r2SCAN ΔSCF run on metal-insulator-metal stack (amorphous HfO₂, TiN(001) electrodes, O excess of 5.2 atoms/nm²), Ti atom (bonded to 5 N at 1.99 to 2.25 Å and 1 O at 2.06 Å; bonded to the added N; in the electrode's outer plane) at interstitial N (1.2 Å outside the electrode's outer plane) in a stack (remark: atoms' shifts narrowly missed their lab check; one small model of the interface; the stack has a lower, rebuilt form; includes a wider rearrangement of the stack) finished: ΔBE (Ti 2p, same atom, with defect minus without) = -0.33 eV